orthorhombic Sc1 Si1 (space group No. 63), randomly placed Si vacancies, 12% of Si sites or 6.2 defects per 100 total sites, initial magnetic moments parallel | PBEsol (remark: from only two cells; relaxed without spin) | typical Si–Si NN distance: 2.42 angstrom | typical nearest-neighbor distance from Si to Sc: 2.72 angstrom | typical Sc–Sc NN distance: 3.28 angstrom